Simulation summary

PBEsol run on ordered Ta0.5Nb0.5P (space group No. 44), Imm2-ordered, unlike-pair fraction 50% finished: ΔE relative to the Imm2 ordered structure (33% unlike pairs) = -0.581 meV per atom
revPBE+D3 run on β-gallium(III) nitride, +1.6% axial strain in the [001] direction finished: strain energy per atom = 1.394 meV per atom, uniaxial stress σ (positive in tension) = 2.575 GPa
WC run on CoIn2Li4Zn (space group No. 160), -0.8% biaxial strain parallel to (10-10) finished: volume = 15.2 Å^3/atom
PBEsol run on C2CdInLa6 (space group No. 123) finished: a = 5.165 angstrom, cell length c = 10.31 angstrom, D_calc = 6.549 g/cm^3, ⟨d_NN⟩ = 2.793 angstrom
RPBE run on ordered Hf0.6Zr0.4S2, atomically thin sheet finished: computed direct gap E_g,dir = 1.285 eV
PBEsol run on Sr2CaF6 (space group Immm), at 10 GPa finished: a = 3.860 angstrom, length of lattice vector b = 5.474 angstrom, cell length c = 11.54 angstrom, D_calc = 4.484 g/cm^3, ⟨d_NN⟩ = 2.316 angstrom, shortest F–neighbor distance in the first coordination shell = 2.286 angstrom
PBEsol run on MnZrO3 (space group R-3), +0.8% uniaxial strain along [1-100] finished: largest single-site spin moment (m_max) = 4.380 μB, strain energy per atom = 0.341 meV per atom, uniaxial stress σ (positive in tension) = 1.267 GPa
PBEsol run on BiFe2O6Sc (space group No. 146), +4.5% biaxial strain parallel to (0001), zero out-of-plane strain (remark: doubtful: the run may have ended in a false, metastable or unconverged electronic or spin state) finished: ⟨d_NN⟩ = 2.027 angstrom, shortest Bi–neighbor distance in the first coordination shell = 2.351 angstrom, longest Bi–neighbour distance in the first coordination sphere = 2.371 angstrom